Calculated properties

crystal, space group, system, theory, calculated lowest direct bandgap [eV]
monoclinic AlNbO₄, C2/m, uniaxial strain ε = +1% along [100], r²SCAN, 4.266